Within SevenNet-l3i5 (machine-learned potential), a neutral vacant rubidium site (next to 4 F and 2 H) in Rb3KH2F2 (I4/mmm, tetragonal) (32-atom cell, μ_i = μ_i(pure element)) is found to have an E_form of 2.22 eV. Within GGA-PBE, Cs2PtCl6 (Fm-3m, cubic) is found to have a ΔH_f of -1.31 eV/atom. Within GGA-PBEsol, phosphorus-site sulfur in CaCuP (P6_3/mmc, hexagonal) (1 out of 8) (remark: doubtful) is found to have a near-Fermi-level density of states (DOS, window half-width ≈ 0.4 eV) of 0.241 states/eV per atom. A neutral hydrogen interstitial defect in Hf3ZrO8 (P1, triclinic) (periodic cell with 36 atoms) was studied in GGA-PBEsol, where its largest displacement magnitude among host-lattice atoms equals 0.257 Å.